HSEsol gives F substituting for O paired with La substituting for Hf in hafnon (hafnium(IV) silicate) (minimum-energy configuration at every charge state) (remark: the supercell may bias an open shell's anisotropy; not checked against measurements) a lowest eigenvalue of the elastic dipole tensor in charge state +1, with the Fermi level at the VBM (positive for lattice expansion) of 22.1 eV, a middle of the three eigenvalues of the elastic dipole P, charge state q = +1, Fermi level pinned at the VBM, P > 0 for expansion of 27.7 eV and a P_1 in the +1 charge state for E_F = E_v (elastic dipole principal values ordered P_1 ≥ P_2 ≥ P_3, positive for dilatation of the crystal) of 33.5 eV.
HISS predicts that V_O defect in the interface region of HfO2 on Si(001) (2.7 Å into the amorphous HfO2 from interface 1, the upper (001) face of Si against HfO2, total charge 0, reaction: the O vacancy + H2 → 2 H on its cations) (remark: one path at one site in one model; the H2 is bound to the site; not checked against measurements) has an E_FS − E(site⁰) − E(H2, gas) of -1.56 eV.
HSE06 gives the Ge interstitial near the interface between HfO2/SiO2 and Si0.75Ge0.25(001) strained to Si (0.9 Å into the Si0.75Ge0.25 from interface 4, the lower (001) face of Si0.75Ge0.25 against SiO2, bonded to 3 O at charge +2, bonded to 2 Si at charge -1) (remark: one site in one model; one charge is only metastable; this method missed its lab check) a (+1/0) charge transition level above the VBM of Si0.75Ge0.25 of -0.19 eV, a conduction band minimum of Si0.75Ge0.25 minus the (+1/0) charge transition level of 1.10 eV, a (+1/0) charge transition level above the VBM of amorphous HfO2 of 3.31 eV, a thermodynamic transition level (+1/0), energy below the conduction band minimum of amorphous HfO2 of 2.24 eV, a (+1/0) charge transition level above the VBM of amorphous SiO2 of 3.88 eV and a thermodynamic transition level (+1/0), energy below the conduction band minimum of amorphous SiO2 of 3.59 eV.
r2SCAN gives an O atom (bonded to 2 In, 1 Ga and 1 Zn; 3.61 Å from the defect) at interstitial H (charge -1; as a hydroxyl; nearest metals Zn at 2.4 Å, Ga at 2.6 Å, In at 2.7 Å, In at 2.8 Å and Ga at 3.0 Å) in In-Ga-Zn oxide (amorphous, 2:3:1 metal atomic ratio) (remark: such values missed their lab check; a learned potential made the glass; it may ionize in a larger cell; metals trap two of the electrons, and in HSE06 such forms are almost never as stable as charge +1) an oxygen-17 quadrupolar coupling C_Q of 2.24 MHz and an EFG tensor asymmetry of 0.81.
r2SCAN ΔSCF gives an In atom (with a share of the trapped electrons; neighbours O at 2.11, 2.13, 2.16 and 2.40 Å; nearest metal In at 2.86 Å; 1.75 Å from the defect) at an O vacancy with one H 3.2 Å away (charge -1; as H on metal; the missing O was bonded to 4 In; the metals nearest to the vacant site are In at 1.8 Å, In at 1.8 Å, In at 2.4 Å, In at 3.8 Å and In at 3.8 Å) in amorphous In-Ga-O with In:Ga = 3:1 (remark: not checked against measurements; a learned potential made the glass; metals trap two of the electrons, and in HSE06 such forms are almost never as stable as charge +1; without the cell's charged background, about 0.2 eV higher per unit of positive charge) a ΔE_B(In 3d) with respect to the pristine-film In average of -0.75 eV.
harmonic transition-state theory on RPBE//rev-vdW-DF2 predicts that the reaction AlH3(N(CH3)3)* → AlH2(N(CH3)3)* + H* on Al-terminated θ-CuAl2(001) precovered with 0.5 iPr-amd per nm² (1.83 nm² cell, iPr-amd: N,N'-diisopropylacetamidinate) (remark: may be too fast, as any rise to the separated fragments isn't counted) has a log10(k_1/s⁻¹), forward step, T = 200 °C of 8.0, a log10(k_1/s⁻¹), forward step, T = 300 °C of 9.0, a log10(k_1/s⁻¹), forward step, T = 400 °C of 9.7 and a log10 γ (reaction probability per gas-phase collision with the surface, no blocking by the layer, 300 °C) of -1.7.
r2SCAN+rVV10 gives a Cl atom (bonded to Ta; accepting 2 H bonds from O; one of 3 alike) of intact adsorbed TaCl5 on OH-terminated m-ZrO2(-111) (4.5 bridging OH nm⁻²) (adsorbed at a surface density of 0.75 × 10¹⁴ per cm²) (remark: a bond of the surface opens) a d_Cl-Ta of 2.39 Å, a length of the shortest hydrogen bond accepted from O (H to acceptor) of 2.16 Å and a z − z(top heavy atom of the adsorbate-free surface) of 2.3 Å.
r2SCAN gives Hf_Ga-doped α-Ga2O3 (R-3c) at 6.25% Ga-site occupancy (2.6×10^21 cm^-3) (periodic array of neutral dopants, at the undoped r2SCAN lattice, site symmetry 3) (remark: not checked against measurements) a mean radius R_1 of the first coordination shell of Hf of 2.053 Å, a d_min(Hf–NN) of 1.986 Å, a longest first-neighbour distance around the hafnium atom of 2.120 Å, a Hf off-center displacement of 0.02 Å and an average bond length of the replaced host atom before doping of 1.999 Å.